Computed values

r2SCAN gives an extra Ru atom in amorphous SrTiO3 (charge +3, mean over cells' lowest sites) (remark: this method missed its lab check; a learned potential made the glass) a distance between Ru and the closest atom of 1.94 Å. r²SCAN+rVV10 predicts that the band of the symmetric W-O stretch of O bonded to Mo and two W (mixed with the Mo-O stretch of O bonded to Mo and two W; one mode per cell) at the reacting site after the step MoO2Cl2 → MoO2Cl* + Cl* on W(110) (clean) (computational cell 1.1 nm² in area) (remark: such values missed their lab check in r2SCAN+rVV10; the product may have lower forms) has a harmonic vibrational frequency of 441 cm⁻¹. RPBE gives a single Cu adatom on bare C54-TiSi2(001) (surface reaction allowed) (remark: the same calculation in r2SCAN+rVV10 missed its lab check; may include a change of the surface itself; it reacts with the surface, and a lower structure may well be missing; the thin slab distorts; the surface is metastable, as it has a lower form) a binding energy relative to the free atom (positive = bound) of 3.52 eV. DD-PBE0 on HSE06 geometries gives Al on Hf's site next to a vacancy of O in HfO2 [Pca21] (charge 0, spin 1/2, on the O site with 4 Hf at a mean 2.18 Å, about C1 symmetry, nucleus: Hf with 6 O at 2.03 to 2.25 Å, 3.42 Å from the atom with the most spin) (remark: hardly checked against measurements for such a metal; the electron may be partly the host's own; the orbital term is left out, and may be large; the isotropic part lacks core polarization) a ¹⁷⁷Hf isotropic hyperfine parameter a_iso of 23.9 MHz and an axial part (A∥ − A_iso)/2 of the ¹⁷⁷Hf hyperfine tensor of 7.17 MHz. G0W0@ωB97X-D3(BJ)//ωB97X-D3(BJ) gives gaseous cod (name: 1,5-cyclooctadiene) an ionisation energy of occupied level 13, counted from the highest, degenerate levels grouped of 17.9 eV and an ionisation energy of occupied level 14, counted from the highest, degenerate levels grouped of 19.6 eV. transition-state theory with Eckart tunneling on PBE0-D3(BJ)//ωB97X-D3(BJ) predicts that the gas-phase protolysis SiCl3CH3 + HCl → SiCl4 + CH4 (remark: the same calculation in ωB97M-V missed its lab check on rates) has a log₁₀[k_∞(100 °C)/(cm³ molec⁻¹ s⁻¹)] of -41.3, a log₁₀[k_∞(200 °C)/(cm³ molec⁻¹ s⁻¹)] of -35.4, a log₁₀[k_∞(300 °C)/(cm³ molec⁻¹ s⁻¹)] of -31.6 and a log₁₀[k_∞(400 °C)/(cm³ molec⁻¹ s⁻¹)] of -28.8. spin-polarized r²SCAN+rVV10 on geometries relaxed without spin predicts that a short-circuited TiN(111)/Hf0.5Zr0.5O2(001)/TiN(111) capacitor with a polar Pca2_1 film and Ti-terminated electrodes (8 cation planes thick, ordered alloy, rock-salt TiN strained to fit the film, abrupt single-domain model, polarization counted from cubic fluorite, with Pt in place of the metal of the electrode's first plane at its top interface) (remark: not checked against measurements; an electrode reconstructed) has an energy per unit area for upward polarization relative to downward of -2.22 J/m2. PBEsol predicts that the band of the torsion of OH bonded to Si (one mode per cell) at the reacting site after the step O-Ru(C5H5)* + H2O → O-Ru(OH)* + CpH (earlier: RuCp2 binds at O-H and loses Cp as CpH) on hydroxylated α-cristobalite SiO2(101) (single silanols, 4.9 OH/nm²) (computational cell 1.6 nm² in area) (remark: not checked against measurements; the product may have lower forms) has an infrared intensity I_⊥ (per cell, field perpendicular to the surface plane) of 0.1 km/mol. RPBE on rescaled r²SCAN geometries gives the Cu-F complex (substitutional Cu and off-center substitutional F on two Ru sites) in Ru [#194] (96-atom host supercell) (remark: not checked against measurements; may include binding to the vacancy beside F; only an order of magnitude, with no vibrational entropy) a log₁₀ K_eq for the pairing reaction X + Y ⇌ XY at 100 °C (dilute limit, concentrations normalized per host atom) of 7.2 and a log₁₀ K_eq for the pairing reaction X + Y ⇌ XY at 400 °C (dilute limit, concentrations normalized per host atom) of 4.2. DD-r²SCAN gives nickel at the silicon position in zinc-blende SiGe (chemically ordered alloy, most stable configuration at every charge state) (remark: not checked against measurements) a min eig(P_ij), elastic dipole tensor, q = +1, E_F − E_VBM = 0 (positive for expansion) of -4.6 eV, a middle principal elastic dipole moment at charge +1, Fermi level at VBM (sign convention: positive expands the crystal) of -4.6 eV and a most positive principal value of the elastic dipole tensor for charge state +1, Fermi level pinned at the VBM (positive for an expansive defect) of 2.1 eV. r2SCAN gives an interstitial manganese atom in Hf1 O4 Zr1 [#65] (remark: a lower state may be missing) a Mn local moment for q = +3 (PAW sphere) of 3.61 μ_B, a Mn local moment for q = +2 (PAW sphere) of 4.34 μ_B and a Mn local moment for q = +1 (PAW sphere) of 3.83 μ_B. PBEsol on HSE06 geometries gives Cl on O's site next to Zr on Al's site in α-Al2O3 [R-3c] (charge 0, spin 1, about C1 symmetry, nucleus: Cl with 3 Al at 2.11 to 2.26 Å and 1 Zr at 2.35 Å, part of the defect, 2.35 Å from the atom with the most spin) (remark: the ground state is unsure) a C_Q(³⁵Cl) of 16.0 MHz and a site spin magnetisation (Voronoi-cell integration) of 0.146 electrons. binary-encounter-Bethe (BEB) theory on G0W0 levels//ωB97X-D3(BJ) gives gaseous Cu(OEt) (name: ethoxocopper) (remark: not checked against measurements) a peak value of the total electron ionisation cross-section Q_ion of 12.1 Å² and an electron energy at which the ionization cross section peaks of 92 eV. HISS predicts that Ni on Y's site in cubic Y2O3 [Ia-3] (on the Y site with 6 O neighbours at a mean 2.28 Å, net spin 0 μB at charge +1 and 1 μB at charge 0) (remark: a lower electronic state was found; such values missed their lab check) has a vertical emission energy for recombination of a conduction band electron with the defect in charge state +1 of 3.64 eV. PBE0-D3(BJ)//ωB97X-D3(BJ) predicts that the gas-phase dissociative electron attachment e⁻ + AlCl2(iPr-amd) → AlCl(iPr-amd) + Cl⁻ (iPr-amd: N,N'-diisopropylacetamidinato) (remark: not checked against measurements) has a thermodynamic threshold (T = 0 K) of 1.75 eV. LAK on r²SCAN geometries gives an O atom (bonded to 3 In and 1 Zn; to 3 In and 1 Ga without the defect; 2.68 Å from the defect) at an O vacancy holding two H (charge 0; as two H on metals; the missing O was bonded to 1 In, 2 Ga and 1 Zn; nearest metals Ga at 1.7 Å, Zn at 1.8 Å, In at 2.2 Å, Ga at 3.1 Å and In at 3.7 Å) in non-crystalline In–Ga–Zn oxide with [In]:[Ga]:[Zn] = 2:1:1 (remark: such values missed their lab check; a learned potential made the glass) a ¹⁷O quadrupole coupling constant (C_Q) of 2.19 MHz. transition-state theory with Eckart tunneling on PBE0-D3(BJ)//ωB97X-D3(BJ) predicts that the gas-phase oxidative addition of SiH2Cl2 to the ruthenium complex Ru(cod)(CO)2, yielding RuH(SiHCl2)(cod)(CO)2 (cod: 1,5-cyclooctadiene) (remark: the same calculation in ωB97M-V missed its lab check on rates; overstated, as the saddle lies below the reactants; may be far slower at low pressure) has a log₁₀[k_∞(100 °C)/(cm³ molec⁻¹ s⁻¹)] of -13.4, a log₁₀[k_∞(200 °C)/(cm³ molec⁻¹ s⁻¹)] of -13.9, a log₁₀[k_∞(300 °C)/(cm³ molec⁻¹ s⁻¹)] of -14.1 and a log₁₀[k_∞(400 °C)/(cm³ molec⁻¹ s⁻¹)] of -14.3. ωB97M-V/C-PCM//B3LYP-D4 predicts that aqueous-phase scission of the silicon–oxygen bond in Si(OH)3-OSi(OH)3 (a molecular model for SiO2) by HF (extra explicit waters: 6, etchant: 1 M, mechanism: associative) (remark: this method missed its lab check) has a Gibbs free energy barrier at 25 °C (largest rise from the reactants or any preceding minimum) of 55.5 kJ/mol and a log10 k (Eyring, per bond, k in s⁻¹, 25 °C, 1 M etchant) of 3.1. HSE06 on r²SCAN geometries gives an O atom (bonded to 2 Ga and 1 Zn; 3.74 Å from the defect) at an O vacancy holding one H (charge +1; as H on metal; the missing O was bonded to 3 Ga; nearest metals Ga at 1.9 Å, Ga at 2.0 Å, Ga at 2.1 Å, Ga at 3.0 Å and Ga at 3.5 Å) in a-Ga-Zn-O (cation ratio Ga:Zn = 5:1) (remark: such values missed their lab check; a learned potential made the glass; the sign means little, as η is near 1) a ¹⁷O quadrupole coupling constant (C_Q) of -5.52 MHz. r²SCAN+rVV10//rev-vdW-DF2 predicts that the surface reaction HCHO(ads) → HCO(ads) + H(ads) on Cp-covered Rh(111) (1.9 Cp nm⁻²) (slab area 1.57 × 10⁻¹⁴ cm² per cell) (remark: the same calculation in rev-vdW-DF2 missed its lab check on clean surfaces' barriers; the slab's lower magnetic state isn't used) has an activation energy from the adsorbed reactant of 0.06 eV and a reverse barrier height, E_b,rev, from products at infinite separation on the surface of 0.66 eV. optB86b-vdW on r²SCAN geometries predicts that Y migration by the vacancy mechanism in AuAl2 [Fm-3m] (on Al's site, paired with a vacancy of Al) (remark: not checked against measurements; may not be converged with the cell's size) has an impurity–vacancy binding energy (positive if attractive) of 0.64 eV. PBEsol ΔSCF on r²SCAN+rVV10 geometries predicts that a C atom (bonded to N and 2 C) of intact adsorbed aniline on hydroxylated hexagonal La2O3(0001), with 10.0 OH per nm² (coverage 0.83 per nm²) (remark: not checked against measurements; one of several forms of this termination; the surface is metastable, as it has a lower form; a bond of the surface opens; a little less sure, as it converged slowly) has a C 1s XPS chemical shift with respect to aniline in the gas phase (C bonded to N and 2 C) of -1.11 eV. PBE0-D3(BJ)/SMD//B3LYP-D4 predicts that the aqueous cleavage of the Si-O bond of Si(C(CH3)3)(CH3)2-OSiH3 (a cluster model of a silylated oxide or low-k film) by HF (3 further explicit waters, etchant at 1 mol/L, direct path with no adduct) (remark: this method missed its lab check) has a Gibbs free energy barrier at 25 °C (largest rise from the reactants or any preceding minimum) of 123.9 kJ/mol and a log10 k (Eyring, per bond, k in s⁻¹, 25 °C, 1 M etchant) of -8.9. HSE06 ΔSCF predicts that an O atom (bonded to 1 Zn at 1.95 Å, 1 Ga at 1.97 Å and 1 In at 2.21 Å; 2.9 Å from the defect's centre; 5.4 Å into the amorphous InGaZnO4 from the interface) at interstitial O (charge -2; 6.4 Å into the amorphous InGaZnO4 from the interface) in a stack of a-Al2O3/a-InGaZnO4 stack (remark: atoms' shifts narrowly missed their lab check; one small model of the interface; includes a wider rearrangement of the stack) has an O 1s chemical shift relative to the same atom in the absence of the defect of -0.87 eV. HSE06 predicts that interstitial-type O defect near the boundary of non-crystalline SiO2 on non-crystalline InGaZnO4 (1.2 Å into the amorphous InGaZnO4 from interface 1, bonded to 1 In + 1 O at charge +2, bonded to 2 Ga + 1 In at charge -2) (remark: one site in one model; this method missed its lab check) has a Fermi contact coupling of 17O at the atom carrying the most spin, charge state +1 of -51.6 MHz. rev-vdW-DF2 gives N adsorbed on free-standing monolayer 1T-ZrSe2 (remark: the same atoms are lower as another defect; not checked against measurements) a ΔH_f(q = 0) vs N2 gas of 2.77 eV. r²SCAN with a full core hole predicts that an O atom (neighbours Ga at 1.84 Å (which has 4 O), Zn at 1.90 Å (3 O), Zn at 1.95 Å (4 O); 2.86 Å from the defect) at an O vacancy (charge 0; the missing O was bonded to 4 Zn; nearest metals Zn at 1.6 Å, Zn at 1.7 Å, Zn at 1.7 Å, Zn at 2.0 Å and Zn at 3.1 Å) in amorphous Ga-Zn oxide (Ga:Zn = 1:5) (1 eV broadening, energy scale calibrated to ZnO's measured peak) (remark: not checked against measurements; a learned potential made the glass) has a cross section at the 1st of 2 maxima in the O K-edge NEXAFS spectrum of 1.00 Mb and a σ_peak (O K-edge, 2nd of 2 peaks) of 0.52 Mb. optB88-vdW//rev-vdW-DF2 gives the reaction CH3C(O)CC(CH3)O* → CH3CCC(CH3)O* + O* on Al/Rh-terminated RhAl(110) precovered with 5.9 O per nm² (1.01 nm² cell) (remark: not checked against measurements; the surface itself rearranges) a reaction energy for separately adsorbed reactants and products of -0.47 eV. LAK on r²SCAN geometries predicts that a Zn atom (bonded to 4 O; 1.72 Å from the defect) at an O vacancy (charge +2; the missing O was bonded to 1 Ga and 3 Zn; nearest metals Zn at 1.7 Å, Ga at 2.3 Å, Ga at 2.6 Å, Zn at 2.8 Å and Zn at 2.8 Å) in amorphous In-Ga-Zn oxide (In:Ga:Zn = 1:3:6) (remark: such values missed their lab check; a learned potential made the glass; includes a lasting rearrangement of the glass) has a C_Q(⁶⁷Zn) of 39.1 MHz. harmonic transition-state theory on RPBE//rev-vdW-DF2 predicts that the reaction Mo(CH2CHCH2)(Cp)* → Mo(Cp)* + CH2CHCH2* on Mo(111) (remark: an adsorbate's ring lies on the surface, and has nearly left its metal; the barrier may be too low, as DFT didn't follow the whole path) has a decadic logarithm of the forward rate coefficient in s⁻¹ at 200 °C of 8.5, a decadic logarithm of the forward rate coefficient in s⁻¹ at 300 °C of 9.2 and a decadic logarithm of the forward rate coefficient in s⁻¹ at 400 °C of 9.8. PBEsol on HSE06 geometries gives molybdenum at the zirconium position in monoclinic ZrO2 (charge 0, spin 1, about C1 symmetry, nucleus: O with 1 Mo at 2.02 Å and 2 Zr at 2.07 to 2.17 Å, 2.02 Å from the atom with the most spin) an isotropic ¹⁷O hyperfine constant A_iso of -0.36 MHz, an anisotropic ¹⁷O hyperfine coupling constant b (A∥ = a + 2b) of -2.45 MHz, a ¹⁷O quadrupolar coupling constant C_Q of -2.00 MHz and a site spin magnetisation (Voronoi-cell integration) of 0.056 electrons. LAK on r²SCAN geometries predicts that an O atom (bonded to 2 In and 1 Ga; 2.93 Å from the defect) at an O vacancy (charge 0; the missing O was bonded to 2 Ga and 1 Zn; nearest metals Ga at 1.6 Å, Zn at 1.7 Å, Ga at 2.2 Å, Ga at 2.6 Å and In at 3.3 Å) in non-crystalline In–Ga–Zn oxide with [In]:[Ga]:[Zn] = 1:4:1 (remark: such values missed their lab check; a learned potential made the glass) has a ¹⁷O quadrupole coupling constant (C_Q) of 5.56 MHz.